Computed values

formula & space group & method & result \\
\hline
AgBiSeS & P63mc & r²SCAN+rVV10 & centre of gravity of the occupied Se 4p states with respect to the top of the valence band -2.40 eV; 3p-projected electron count per S site in the occupied bands 4.7; centre of gravity of the occupied S 3p states with respect to the top of the valence band -2.77 eV \\
Sr2SnSe3 & Immm & r²SCAN+rVV10 & stiffness coefficient c11 84.6 GPa; stiffness coefficient c12 14.6 GPa; stiffness coefficient c13 46.2 GPa; stiffness coefficient c22 121 GPa; stiffness coefficient c23 15.0 GPa; stiffness coefficient c33 86.6 GPa \\